Simulation summary

Formula  Space group  Method  Result
rhombohedral AuSb7Te2  R-3m, no. 166  PBEsol  volumetric mass density 7.79 g/cc; N(EF) 0.53 per eV per atom
monoclinic KTeO2F  P2_1/m, no. 11  r2SCAN  volumetric mass density 3.57 g/cc; energy relative to competing phases 112 meV per atom; cohesive energy (E_coh) 3.65 eV per atom